Calculated properties

HfO6VW (P2); MACE-MPA-0 (machine-learned potential) (remark: doubtful: it relaxed to a cell whose proportions differ from the given one's by over 8%); G_VRH 10.55 GPa; E_VRH 26.07 GPa; isotropic Poisson ratio (VRH) 0.236; polycrystalline longitudinal sound velocity 2.730 km s⁻¹; S-wave velocity of the polycrystalline material 1.606 km s⁻¹; θD from the mean sound velocity 186.4 K
AuPd4Sn (C2/m), +0.75% uniaxial strain along [001]; DFT-HSE06; frequency of the lowest Γ-point optical mode (negative values denote imaginary frequencies) 94.38 cm^-1
Ga3Al2P2Sb3 (R3m), +1% biaxial strain in the (0001) plane; AM05; calculated minimum vertical band gap 0.215 eV
GeP2 (Pa-3), at 16 GPa; vdW-DF3-opt2; mean atomic volume 15.4 A^3/atom